First-principles data

When Zr2ZnSb (P2_1/m, monoclinic) is calculated with r²SCAN, the closest Zn–Sb contact distance is 2.69 angstrom and the closest Zr–Zn contact distance is 2.73 angstrom.